Y2CuGa in Fm-3m was studied in DFT (PBEsol) (remark: without LO-TO splitting), where its highest optical phonon frequency at Γ equals 164 1/cm.

Fe2Ge in I4/mmm was studied in DFT (PBEsol) (remark: without LO-TO splitting), where its highest optical phonon frequency at Γ equals 256 1/cm.

Within DFT (PBEsol), Ta2AuAl in P4mm (remark: without LO-TO splitting) is found to have a highest optical phonon frequency at Γ of 289 1/cm.

Sr4Ca3Au2 in C2/m was studied in AM05 (remark: without LO-TO splitting), where its highest optical phonon frequency at Γ equals 187 1/cm.

Mn2Fe3Pd in C2/m was studied in MACE-MPA-0 (machine-learned potential) (remark: without LO-TO splitting), where its highest optical phonon frequency at Γ equals 209 1/cm.

Within MACE-MPA-0 (machine-learned potential), ZrCoZn in P-62m (remark: without LO-TO splitting) is found to have a highest optical phonon frequency at Γ of 210 1/cm.

Within DFT (PBEsol), PtNiSi in P4/nmm (remark: without LO-TO splitting) is found to have a highest optical phonon frequency at Γ of 455 1/cm.

Within SevenNet-0 (machine-learned potential), NiSb2 in Pa-3 (remark: without LO-TO splitting) is found to have a highest optical phonon frequency at Γ of 169 1/cm.

Mn3B2 in P4/mbm was studied in DFT (PBEsol) (remark: without LO-TO splitting), where its highest optical phonon frequency at Γ equals 748 1/cm.

Within SevenNet-0 (machine-learned potential), Cs2OsO2F4 in C2/m (remark: without LO-TO splitting) is found to have a highest optical phonon frequency at Γ of 889 1/cm.

KBaHgSb in F-43m was studied in PET-OMat-S (machine-learned potential) (remark: without LO-TO splitting), where its highest optical phonon frequency at Γ equals 113 1/cm.

WIr5Al4 in P4/mmm was studied in PET-OMat-S (machine-learned potential) (remark: without LO-TO splitting), where its highest optical phonon frequency at Γ equals 432 1/cm.

Within DFT (PBEsol), Mg3Ir2PtIn3 in P-62m (remark: without LO-TO splitting) is found to have a highest optical phonon frequency at Γ of 318 1/cm.

Ti5MoMn6 in Immm was studied in r2SCAN meta-GGA (remark: without LO-TO splitting), where its highest optical phonon frequency at Γ equals 334 1/cm.

Within DFT (PBEsol), Pd2AgCu3 in P4/mmm (remark: without LO-TO splitting) is found to have a highest optical phonon frequency at Γ of 222 1/cm.

Mg2CdZnO4 in I-42m was studied in DFT (PBEsol) (remark: without LO-TO splitting), where its highest optical phonon frequency at Γ equals 517 1/cm.

Within MACE-MPA-0 (machine-learned potential), V3Cr2Al2 in R-3m (remark: without LO-TO splitting) is found to have a highest optical phonon frequency at Γ of 382 1/cm.

Within SG4, Ta3VN4 in P-6m2 (remark: without LO-TO splitting) is found to have a highest optical phonon frequency at Γ of 646 1/cm.

Within SevenNet-l3i5 (machine-learned potential), K3LaF6 in C2/m (remark: without LO-TO splitting) is found to have a highest optical phonon frequency at Γ of 423 1/cm.

SrTcO3 in C2/m was studied in DFT (PBEsol) (remark: without LO-TO splitting), where its highest optical phonon frequency at Γ equals 788 1/cm.

Within SevenNet-0 (machine-learned potential), TaNb2Mo3 in Pmma (remark: without LO-TO splitting) is found to have a highest optical phonon frequency at Γ of 183 1/cm.

Within PET-MAD-S 1.6 (machine-learned potential), AcGaF6 in R-3m (remark: without LO-TO splitting) is found to have a highest optical phonon frequency at Γ of 594 1/cm.

Within PET-OMat-S (machine-learned potential), BaNi2SnSb in P4/nmm (remark: without LO-TO splitting) is found to have a highest optical phonon frequency at Γ of 175 1/cm.

Sr2TeBr2 in R-3m was studied in rVV10 (remark: without LO-TO splitting), where its highest optical phonon frequency at Γ equals 156 1/cm.

CsKO in C2/m was studied in MACE-MPA-0 (machine-learned potential) (remark: without LO-TO splitting), where its highest optical phonon frequency at Γ equals 283 1/cm.

Ca2LaY in P4mm was studied in PET-OMat-S (machine-learned potential) (remark: without LO-TO splitting), where its highest optical phonon frequency at Γ equals 155 1/cm.

Cd4FeOSe4 in I-4 was studied in CHGNet 0.3.0 (machine-learned potential) (remark: without LO-TO splitting), where its highest optical phonon frequency at Γ equals 381 1/cm.

In3PSb2 in P-3m1 was studied in DFT (PBEsol) (remark: without LO-TO splitting), where its highest optical phonon frequency at Γ equals 178 1/cm.

ZrTiPd in P4/mmm was studied in PET-OMAD-S (machine-learned potential) (remark: without LO-TO splitting), where its highest optical phonon frequency at Γ equals 273 1/cm.

PdRuF6 in R-3 was studied in r2SCAN meta-GGA (remark: without LO-TO splitting), where its highest optical phonon frequency at Γ equals 579 1/cm.

Ti5Ru6Al in Immm was studied in PET-OMat-S (machine-learned potential) (remark: without LO-TO splitting), where its highest optical phonon frequency at Γ equals 327 1/cm.

Within PET-MAD-S 1.6 (machine-learned potential), BaIr2Sn2 in P4/nmm (remark: without LO-TO splitting) is found to have a highest optical phonon frequency at Γ of 190 1/cm.